First-principles data

1. Mo growth on Mo(110) by thermal ALD, half-cycle A: MoF5, half-cycle B: SiH4, doses: 10 Pa for 2 s then 100 Pa for 10 s, with 5 s purges: a mean-field microkinetic model on rev-vdW-DF2 (worse than guessing on published processes) (remark: this model missed its lab check; some by-products' volatility is assumed; by-products leave only because the model's crowding weakens their binding; self-limited growth) net Mo GPC at 200 °C 8.6 atoms/nm², net Mo GPC at 300 °C 13 atoms/nm², net Mo GPC at 400 °C 14 atoms/nm²